The band of the C-O stretch of CO bonded to Ru (the lower in wavenumber of 2 such; one mode per cell) at the reacting site before the step O-Ru(C5H5)(CO)2* + H2O → O-Ru(OH)(CO)2* + CpH (earlier: RuCpEt(CO)2 binds at O-H and loses Et as C2H6) on α-cristobalite SiO2(101) surface with 4.9 single silanol groups per nm² (1.6 nm² cell) was studied in r2SCAN+rVV10 (remark: not checked against measurements), where its infrared intensity I_⊥ (per cell, field perpendicular to the surface plane) equals 64 km/mol.